First-principles data

With PET-MAD-S 1.6 (machine-learned potential), we obtain for Ta₃V₃GaGe in R3 (-0.75% biaxial strain in the (10-10) plane) a strain-induced change in total energy of 1.356 meV/atom and a mean in-plane stress (negative in compression) of -1.966 GPa.

Calculations on BiSbSe₂Te in R3m (+1.5% biaxial strain in the (0001) plane, other dimensions held) with PBE+D3(BJ) yield a strain-induced change in total energy of 4.160 meV/atom and a mean in-plane stress (negative in compression) of 1.505 GPa.

With PET-OMat-S (machine-learned potential), we obtain for Sr₂H₃I in P3̄m1 (+2% uniaxial strain along [1-100]) a strain-induced change in total energy of 0.938 meV/atom and a σ (uniaxial, tension positive) of 0.979 GPa.

Calculations on GaB₅As₆ in Pmm2 (-3% uniaxial strain along [001]) with MACE-MPA-0 (machine-learned potential) yield a strain-induced change in total energy of 5.000 meV/atom and a σ (uniaxial, tension positive) of -3.436 GPa.

With MACE-MPA-0+D3(BJ) (machine-learned potential), we obtain for MgCdZnO₃ in P2₁ (+3% biaxial strain in the (001) plane, other dimensions held) a strain-induced change in total energy of 18.48 meV/atom and a mean in-plane stress (negative in compression) of 6.907 GPa.

With DFT (PBE), we obtain for ordered Ta₀.₂₅Nb₀.₇₅N in Pmm2 (-3% biaxial strain in the (001) plane) (remark: doubtful) a strain-induced change in total energy of 42.07 meV/atom.

With DFT (PBEsol), we obtain for ordered InP₀.₄As₀.₆ in R3m (+0.75% biaxial strain in the (11-20) plane) a strain-induced change in total energy of 1.035 meV/atom and a mean in-plane stress (negative in compression) of 0.838 GPa.

Calculations on Mo3Ir in Pm-3n (+1.5% biaxial strain in the (110) plane) with PET-OMat-S (machine-learned potential) yield a strain-induced change in total energy of 7.133 meV/atom and a mean in-plane stress (negative in compression) of 4.817 GPa.

Calculations on In₂Ga₂SbBi₃ in Pm (-1.2% biaxial strain in the (001) plane) with MACE-MPA-0 (machine-learned potential) yield a strain-induced change in total energy of 0.713 meV/atom and a mean in-plane stress (negative in compression) of -0.316 GPa.

With DFT (PBE), we obtain for cubic SrTiO₃ (-4.5% biaxial strain in the (001) plane, other dimensions held) a strain-induced change in total energy of 75.69 meV/atom and a mean in-plane stress (negative in compression) of -24.47 GPa.

Calculations on ordered Hf₀.₅Ti₀.₅N in P6̄m2 (-3% biaxial strain in the (11-20) plane, other dimensions held) with MACE-MPA-0 (machine-learned potential) yield a strain-induced change in total energy of 42.54 meV/atom and a mean in-plane stress (negative in compression) of -23.02 GPa.

Calculations on PbSnSeTe in P4/mmm (+1.2% shear strain between [110] and [001]) with DFT (LDA) yield a strain-induced change in total energy of 0.241 meV/atom and a shear stress of 0.222 GPa.